DFT results

According to r²SCAN+rVV10, the band of the Mo-C stretch of CH2 bonded to C and Mo (one mode per cell) at the reacting site after the step O-MoCl4* + AlEt3 → O-MoEtCl3* + AlEt2Cl (earlier: MoCl5 binds at O-H and loses Cl as HCl) on α-cristobalite SiO<sub>2</sub>(101) surface with 4.9 single silanol groups per nm² (cell area 1.6 nm²) (remark: the product may have lower forms) has a mean length of the bonds involved in the stretch of 2.099 Å and a bond-projected interatomic force constant in Cartesian coordinates of 9.5 eV/Å².
According to PBEsol, the band of the antisymmetric C-H stretch of CH3 bonded to Sn (4 modes per cell) at the reacting site after the step O-SnMe3* + H2O → O-SnMe2(OH)* + CH4 (earlier: SnMe4 binds at O-H and loses Me as CH4) on amorphous InGaZnO4 with 6.9 OH per nm² (1.2 nm² cell) (remark: one small patch, and a learned potential made the glass; another conformer than in r2SCAN+rVV10; the product may have lower forms) has a mean length of the bonds involved in the stretch of 1.101 Å.
According to r²SCAN+rVV10, the band of the Ru-C stretch of CH bonded to two C and Ru (mixed with the skeletal bend at CH bonded to two C and Ru; one mode per cell) at the reacting site after the step Ru(chd)(CO)3 → Ru(chd)(CO)2* + CO (chd = 1,3-cyclohexadiene) on NH<sub>2</sub>/NH-terminated β-Si<sub>3</sub>N<sub>4</sub>(0001) (6.0 NH<sub>2</sub> nm⁻², 6.0 NH nm⁻²) (cell area 1.5 nm²) (remark: the product may have lower forms) has a mean length of the bonds involved in the stretch of 2.158 Å, a bond-projected interatomic force constant in Cartesian coordinates of 8.3 eV/Å² and a contribution of the assigned motion to the band of 52 %.
At the PBEsol level, the band of the antisymmetric C-H stretch of CH3 bonded to C (4 modes per cell) at the reacting site after the step ZnEt2 → ZnEt* + Et* on Ru(0001) with no preadsorbed species (cell area 1.0 nm²) (remark: the product may have lower forms) shows a mean length of the bonds involved in the stretch of 1.104 Å.
According to r²SCAN+rVV10, the band of the antisymmetric Si-Cl stretch of Cl bonded to Si (one mode per cell) at the reacting site after the step SiHCl3(g) → SiHCl2* + Cl* (at two bonded surface atoms (bare Ge and bare Ge)) on Si(110) with adsorbed H covering the rest of the surface (cell area 1.3 nm²) (remark: the product may have lower forms) has a mean length of the bonds involved in the stretch of 2.049 Å and a bond-projected interatomic force constant in Cartesian coordinates of 14.8 eV/Å².
According to r²SCAN+rVV10, the band of the Hf-Cl stretch of Cl bonded to Hf (the lower in wavenumber of 2 such; one mode per cell) at the reacting site before the step O-H* + O-HfCl3* → (O)2HfCl2* + HCl (earlier: HfCl4 binds at O-H and loses Cl as HCl; one surface proton had also moved) on hydroxylated monoclinic HfO2(001), with 7.6 bridging OH per nm² (1.1 nm² cell) has a mean length of the bonds involved in the stretch of 2.421 Å and a bond-projected interatomic force constant in Cartesian coordinates of 7.8 eV/Å².
At the r²SCAN+rVV10 level, the band of the Co-C stretch of CH bonded to two C and Co (one mode per cell) at the reacting site after the step CoCp(CO)2 → Co(C5H5)(CO)* + CO* on bare Mo(110) (1.1 nm² cell) (remark: the product may have lower forms) shows a mean length of the bonds involved in the stretch of 2.081 Å, a bond-projected interatomic force constant in Cartesian coordinates of 4.7 eV/Å² and a contribution of the assigned motion to the band of 64 %.